First-principles data

compound & system & theory & isotropic ¹⁷O hyperfine coupling a [MHz] & axial ¹⁷O hyperfine coupling b (A∥ = a + 2b) [MHz] & net spin on the atom (in its Voronoi cell) [electrons] \\
\hline
α-alumina & mercury at the aluminum position, charge 0, spin 1/2, about C1 symmetry, nucleus: O with 3 Al at 1.82 to 1.94 Å and 1 Hg at 2.08 Å, 3.0 Å from the atom with the most spin & PBEsol on HSE06 geometries & -6.35 & -13.0 & 0.075 \\